Computed values

NiPt2Fe [P4mm], Mn atom occupying a Fe lattice site, on 1 of 8 sublattice sites by GGA-PBEsol → substitution energy 0.04 eV
CaYPt2 [Amm2], (110) surface, 10.0 Å film by N12 → density of states within about 0.2 eV of the Fermi level 0.478 states/eV per atom
TiZrAs2Te2(100) slab [Imm2], 3.6 Å thick layer by TM (remark: doubtful: it includes the strain energy of another functional's geometry) → surface energy 0.95 J/m²
MgHgSe2 [Cm], (010) surface, 8.6 Å film by PET-MAD-S 1.6 (machine-learned potential) → surface energy 0.36 J/m²